First-principles data

In₂Zr₅B₈ (space group P-6m2) was studied in PBEsol, where its bulk modulus equals 176 GPa.

BaTeSe₃ (space group Pnma) was studied in r2SCAN+rVV10, where its bulk modulus equals 45 GPa.

Within r2SCAN+rVV10, Ge₂SeS₃ (space group P4₂/nmc) is found to have a bulk modulus of 23 GPa.

Within r2SCAN, TiBi₃F₁₃ (space group Cmcm) is found to have a bulk modulus of 34 GPa.

CsRu2As2 (space group I4/mmm) was studied in r2SCAN, where its bulk modulus equals 43 GPa.

Within r2SCAN, Ni₂SrP₄ (space group I4/mmm) is found to have a bulk modulus of 112 GPa.

Ba3SbTe (space group P3m1) was studied in r2SCAN+rVV10, where its bulk modulus equals 11 GPa.

Within r2SCAN, Os2Ir3Pd2 (space group R-3m) is found to have a bulk modulus of 316 GPa.

Within r2SCAN, Ni₂W₃N (space group P4₁32) is found to have a bulk modulus of 327 GPa.

Within r2SCAN+U, V₃O₄ (space group I4₁md) is found to have a bulk modulus of 197 GPa.

Mo₃Na₂F₂₀ (space group P-3) was studied in r2SCAN+U+rVV10, where its bulk modulus equals 15 GPa.

SnTi₂Sb₃ (space group Fmm2) was studied in r2SCAN, where its bulk modulus equals 92 GPa.